Computed values

We ran r2SCAN meta-GGA on a neutral S vacancy in SnS2 (Fd-3m) (S-rich) and found that its change in net magnetisation is 0.0 μB. When Zr on Si's site next to interstitial Li in α-quartz SiO2 (P3221) is calculated with PBE0, the E_bind for Zr_Si⁰ + Liᵢ⁺ → (Zr_Si-Liᵢ)⁺ (> 0 is attractive) is 0.13 eV. We ran r2SCAN+rVV10 with HSE06 band edges on a fluorine-for-oxygen substitution (FO) in C₁₄H₁₃N₅O₅ (P1̄) (chemical potentials from equilibrium with the compound's decomposition products, position 2i, (x, y, z) = (0.34, 0.68, 0.61)) (remark: further charges may be stable) and found that its E_form (E_F at midgap) is 1.40 eV. When the (101) surface of stannite Cu₂ZnGeS₄ (I4̄2m) (terminated by half a plane of Zn over S, from the bulk band edges) is calculated with HSE06 hybrid DFT, the E_vac − E_VBM is 5.63 eV. We ran HSE06 hybrid DFT on a tellurium self-interstitial (Teᵢ) in Sc₂TeSe₂ (Immm) and found that its transition level ε(0/−) measured from the VBM is 1.33 eV and its transition level ε(0/−) measured down from the CBM is 0.01 eV. We ran HSE06 hybrid DFT on a carbon-for-oxygen substitution next to a titanium-for-zirconium substitution (CO–TiZr) in monoclinic ZrO₂ (remark: the host may rearrange around C_O–Ti_Zr(+6); C_O–Ti_Zr(+6) may not be converged; shallow levels aren't counted) and found that its most positive stable charge state is 6 e. We ran RPA+ on HSE06's orbitals on Al migration by the interstitial mechanism in SrTiO3 (tetragonal, charge +3) (remark: this method missed its lab check) and found that its barrier to long-range migration in 3D is 0.38 eV. When a substitutionally disordered alloy of ScₓZr₁₋ₓN (x = 0.233) (Fm3̄m) is calculated with r2SCAN meta-GGA (remark: Its Zr was calculated without spin, though such an ion may have a moment. In our three tests the state with spin was the lower, so these values may be a wrong state's), the enthalpy of mixing is -22.9 meV atom⁻¹, the regular-solution coefficient of the mixing energy is -0.256 eV per shared site, the density is 6.60 g/cm^3 and the deviation from Vegard's law, (V − V_Vegard)/V_Vegard is -0.1 %. We ran r2SCAN meta-GGA on the (0001) surface of Zr5Sn3P (P63/mcm) (ending in half a plane of Zr2P over Zr3Sn3) and found that its surface formation energy is 1.64 J/m2. We ran r2SCAN+rVV10 with HSE06 band edges on a zinc antisite on the cadmium site (ZnCd) in CdZnSe₂ (P4̄m2) (in the growth limit that most favours this defect) and found that its formation energy (charge 0, Fermi level at VBM) is 0.00 eV. We ran r2SCAN+rVV10 on the (101̄0) surface of BaO (P6₃/mmc) (terminated by BaO over BaO, from the bulk band edges) and found that its E_vac − E_CBM is 0.71 eV. As measured, BaO (Fm-3m) has an electron affinity of 1 eV. We ran r2SCAN meta-GGA on the (010) surface of SrSbF₅ (Pbcm) (terminated by 2 F over Sb, from the bulk band edges) and found that its E_vac − E_CBM is 2.04 eV.